Computed values

a-SiO₂ slab with 4.1 surface OH per nm², reaction Mo(CO)6 → Mo(CO)5* + CO at a full inhibitor layer of 1,3-dimethylimidazol-2-ylidene (bound by IMe + H* → C5H9N2*; 0.7 per nm²), 1.45 nm² cell | optB88-vdW//r2SCAN+rVV10 (remark: not checked against measurements; an unconfirmed saddle; one patch of a glass that a learned potential made; the slab has a lower form) | transition-state energy relative to the separated reactants: 0.31 eV | E_a from the adsorbed state: 1.05 eV | shift of the transition-state energy by the inhibitor, inhibited less uninhibited surface, each at its best site: 0.17 eV
bare W(110), reaction Si(OH)(OtBu)3 → Si(OtBu)3* + OH* (Si(OH)(OtBu)3 = tris(tert-butoxy)(hydroxy)silane), 1.13 nm² cell | optB88-vdW//r2SCAN+rVV10 (remark: r2SCAN+rVV10 missed its lab check on barriers; crowded by its periodic images; the saddle may be that of another motion) | transition-state energy relative to the separated reactants: -1.58 eV | maximum barrier from a local minimum on the reaction path: 0.18 eV
amorphous Si3N4 with 4.3 NH2 and 4.3 NH per nm², reaction N-H* + Ru(tmm)(CO)3 → N-Ru(CO)3(tmm·H)* (Ru(tmm)(CO)3 = tricarbonyl(trimethylenemethane)ruthenium) at a full inhibitor layer of benzotriazole (bound by benzotriazole + NH2* → C6H4N3* + NH3; 3.4 per nm²), less one molecule per cell,, 1.16 nm² cell | r2SCAN+rVV10 (remark: not checked against measurements; from a constrained structure, not a true saddle; its edge-sharing tetrahedra may be unusually reactive; one patch of a glass that a learned potential made; the slab has a lower form; the true top may be higher) | transition-state energy relative to the separated reactants: 0.68 eV | E_a from the adsorbed state: 1.42 eV | shift of the transition-state energy by the inhibitor, inhibited less uninhibited surface, each at its best site: 0.31 eV
a-Al₂O₃ slab with 7.2 surface OH per nm², reaction O-H* + Mo(NMe2)4 → O-Mo(NMe2)3* + HNMe2 (Mo(NMe2)4 = tetrakis(dimethylamido)molybdenum) at a full inhibitor layer of acetylacetone (enol) (bound by Hacac + OH* → C5H7O2* + H2O; 3.6 per nm²), less one molecule per cell,, 1.11 nm² cell | r2SCAN+rVV10 (remark: not checked against measurements; one patch of a glass that a learned potential made; the slab has a lower form) | transition-state energy relative to the separated reactants: 1.12 eV | E_a from the adsorbed state: 1.89 eV | shift of the transition-state energy by the inhibitor, inhibited less uninhibited surface, each at its best site: 2.27 eV | reaction energy to the adsorbed products, relative to the separated reactants: 0.57 eV | reaction energy from the separated reactants to the separated products: 1.20 eV
bare Ru(0001), reaction [C4H10O3P]H* + MoO2Cl2 → [C4H10O3P]MoOCl2(OH)* at a full inhibitor layer of butylphosphonic acid (bound by BuPO3H2 → PC4H10O3* + ½ H2; 5.7 per nm²), 1.57 nm² cell | rev-vdW-DF2//r2SCAN+rVV10 (remark: not checked against measurements; an inhibitor lifts off the surface, over an unknown barrier; an unconfirmed saddle; its electronic state is in doubt; the reference layer relaxed to a lower form) | transition-state energy relative to the separated reactants: 0.45 eV
non-crystalline SiCN hydrogenated to 39 at.% H (cell formula Si₃₆N₂₂C₂₈H₅₄), reaction Si-CH3 + HCl → Si-Cl + CH4 of one molecule with one Si-CH3 bond, at one 1.87 Å bond picked for a low transition state, with the attacked Si bonded to 1 N and 3 C, and the leaving C to 3 H and 1 Si at angles of 111°, 111° and 112° to the bond | r2SCAN on r2SCAN+rVV10 geometries (remark: barely checked against measurements; the glass is a bond-switching model; probably about 0.2 eV too low, to judge by coupled cluster on molecules; the highest of 2 saddles; a higher saddle may lie on the way) | barrier height ΔE‡ relative to the infinitely separated molecule and glass: 0.84 eV | activation barrier ΔE‡ referenced to the molecule's most stable precursor state at the bond: 0.86 eV
a-HfO₂ slab with 6.7 surface OH per nm², reaction O-H* + HfCpCl3 → O-Hf(C5H5)Cl2* + HCl (HfCpCl3 = trichloro(cyclopentadienyl)hafnium) at a full inhibitor layer of (dimethylamino)trimethylsilane (bound by SiMe3(NMe2) + H* → SiC3H9* + C2H7N; 2.5 per nm²), 1.19 nm² cell | optB88-vdW//r2SCAN+rVV10 (remark: not checked against measurements; from a constrained structure, not a true saddle; one patch of a glass that a learned potential made) | transition-state energy relative to the separated reactants: 0.57 eV | E_a from the adsorbed state: 1.50 eV | shift of the transition-state energy by the inhibitor, inhibited less uninhibited surface, each at its best site: 1.76 eV
amorphous SiBCN with 8% H (modelled as Si28B24N54C8H10), reaction B-C + NH3 → B-NH2 + H-C of one molecule with one B-C bond, at one 1.62 Å bond picked as typical, with the attacked B bonded to 2 N and 1 C, and the leaving C to 3 B and 1 Si at angles of 104°, 113° and 133° to the bond | rev-vdW-DF2 on r2SCAN+rVV10 geometries (remark: barely checked against measurements; the glass is a bond-switching model; this glass's gap and easiest reactions may be those of defects; probably about 0.2 eV too low, to judge by coupled cluster on molecules) | barrier height ΔE‡ relative to the infinitely separated molecule and glass: 1.98 eV